compound, symmetry, system, functional, result
trigonal GeSbTe, "P3m1, trigonal", -, r²SCAN+rVV10, bulk modulus 34 GPa
CaCu2O2, I41/amd, "temperature: 600, bands: hse06, doping: 21", "Boltzmann transport with scattering in proportion to the density of states (r²SCAN's bands fitted to HSE06's, with spin-orbit coupling)", "Seebeck coefficient with 10²¹ holes per cm³ at 600 K, with scattering in proportion to the density of states 119 μV/K"